r2SCAN gives amorphous Al85Mg9Hf6 oxide (remark: a learned potential made the glass) a static dielectric constant of 9.939.